{"formula": "interfacial Pd at coincident Mo(110)/TiN(001)", "case": "most stable site, solute coverage 1 atom per 0.84 nm², 12:10 coincidence cell, 26.2° rotation, TiN strained -1.9% and -4.1%", "xc": "r2SCAN", "remark": "an idealized interface, with no sites tried inside the TiN", "nearest N neighbour distance from the Pd solute [Å]": 2.17, "nearest Mo neighbour distance from the Pd solute [Å]": 2.64, "nearest Ti neighbour distance from the Pd solute [Å]": 2.78, "atoms-in-molecules (AIM) charge of the Pd solute atom [e]": -0.76, "volume of the Voronoi polyhedron around the Pd solute [Å^3]": 17.1}